First-principles data

crystal  case  functional  remark  result
amorphous In-Zn oxide (In:Zn = 1:1)  O vacancy (charge +1; the missing O was bonded to 3 In; nearest metals In at 1.9 Å, In at 2.1 Å, In at 2.7 Å, Zn at 3.0 Å and Zn at 3.3 Å)  HSE06 on r2SCAN geometries  not checked against measurements; a learned potential made the glass; this form is never the stable one in HSE06  In, Ga and H hyperfine-induced ESR width (SD of the full spectrum about its centre) 262.8 mT; second-moment width √M2 of the full In, Ga and H ESR hyperfine envelope omitting the nucleus with the largest share of M2 140.6 mT; spin-density participation ratio normalised to a cell of about 160 atoms 0.054
am-InGaZnO4  O vacancy (charge +1; the missing O was bonded to 1 Ga and 2 Zn; nearest metals Zn at 1.8 Å, Zn at 2.6 Å, Ga at 3.5 Å, Zn at 3.6 Å and Zn at 3.6 Å)  r2SCAN  not checked against measurements; a learned potential made the glass; it may ionize in a larger cell; this form is never the stable one in HSE06  In, Ga and H hyperfine-induced ESR width (SD of the full spectrum about its centre) 8.9 mT; second-moment width √M2 of the full In, Ga and H ESR hyperfine envelope omitting the nucleus with the largest share of M2 7.6 mT; spin-density participation ratio normalised to a cell of about 170 atoms 0.031
non-crystalline In–Ga–Zn oxide with [In]:[Ga]:[Zn] = 4:1:1  O vacancy (charge +1; the missing O was bonded to 2 In and 1 Ga; nearest metals In at 1.9 Å, In at 2.0 Å, Ga at 2.8 Å, In at 3.2 Å and In at 4.0 Å)  HSE06 on r2SCAN geometries  not checked against measurements; a learned potential made the glass; it may ionize in a larger cell; this form is never the stable one in HSE06  In, Ga and H hyperfine-induced ESR width (SD of the full spectrum about its centre) 307.3 mT; second-moment width √M2 of the full In, Ga and H ESR hyperfine envelope omitting the nucleus with the largest share of M2 167.4 mT; spin-density participation ratio normalised to a cell of about 170 atoms 0.054
amorphous In-Ga oxide (In:Ga = 1:2)  O vacancy (charge +1; the missing O was bonded to 4 Ga; nearest metals Ga at 1.9 Å, Ga at 2.3 Å, Ga at 2.3 Å, Ga at 2.4 Å and Ga at 3.2 Å)  LAK on r2SCAN geometries  not checked against measurements; a learned potential made the glass; this form is never the stable one in HSE06  In, Ga and H hyperfine-induced ESR width (SD of the full spectrum about its centre) 84.4 mT; second-moment width √M2 of the full In, Ga and H ESR hyperfine envelope omitting the nucleus with the largest share of M2 4.7 mT; spin-density participation ratio normalised to a cell of about 180 atoms 0.036
non-crystalline In–Ga–Zn oxide with [In]:[Ga]:[Zn] = 1:4:1  O vacancy (charge +1; the missing O was bonded to 2 Ga and 1 Zn; nearest metals Ga at 1.8 Å, Ga at 1.9 Å, Zn at 2.2 Å, Zn at 3.6 Å and Zn at 3.7 Å)  LAK on r2SCAN geometries  not checked against measurements; a learned potential made the glass; this form is never the stable one in HSE06  In, Ga and H hyperfine-induced ESR width (SD of the full spectrum about its centre) 58.7 mT; second-moment width √M2 of the full In, Ga and H ESR hyperfine envelope omitting the nucleus with the largest share of M2 22.9 mT; spin-density participation ratio normalised to a cell of about 170 atoms 0.050
non-crystalline In–Ga–Zn oxide with [In]:[Ga]:[Zn] = 2:3:1  O vacancy (charge +1; the missing O was bonded to 3 In; nearest metals In at 1.7 Å, In at 2.2 Å, In at 2.3 Å, Ga at 3.1 Å and Zn at 3.4 Å)  HSE06 on r2SCAN geometries  not checked against measurements; a learned potential made the glass; this form is never the stable one in HSE06  In, Ga and H hyperfine-induced ESR width (SD of the full spectrum about its centre) 310.0 mT; second-moment width √M2 of the full In, Ga and H ESR hyperfine envelope omitting the nucleus with the largest share of M2 54.7 mT; spin-density participation ratio normalised to a cell of about 170 atoms 0.041
non-crystalline In–Ga–Zn oxide with [In]:[Ga]:[Zn] = 3:1:2  O vacancy (charge +1; the missing O was bonded to 1 In, 1 Ga and 2 Zn; nearest metals Ga at 1.8 Å, In at 2.0 Å, Zn at 2.6 Å, Zn at 2.8 Å and Zn at 2.9 Å)  LAK on r2SCAN geometries  not checked against measurements; a learned potential made the glass; the structure isn't a minimum in HSE06; this form is never the stable one in HSE06  In, Ga and H hyperfine-induced ESR width (SD of the full spectrum about its centre) 98.7 mT; second-moment width √M2 of the full In, Ga and H ESR hyperfine envelope omitting the nucleus with the largest share of M2 55.7 mT; spin-density participation ratio normalised to a cell of about 170 atoms 0.049
non-crystalline In–Ga–Zn oxide with [In]:[Ga]:[Zn] = 2:1:2  interstitial H (charge 0; as H on metal; nearest metals Zn at 1.7 Å, Zn at 2.8 Å, Ga at 2.9 Å, In at 3.2 Å and In at 3.3 Å)  r2SCAN  not checked against measurements; a learned potential made the glass; the structure isn't a minimum in HSE06; this form is never the stable one in HSE06  In, Ga and H hyperfine-induced ESR width (SD of the full spectrum about its centre) 18.3 mT; second-moment width √M2 of the full In, Ga and H ESR hyperfine envelope omitting the nucleus with the largest share of M2 5.0 mT; spin-density participation ratio normalised to a cell of about 160 atoms 0.034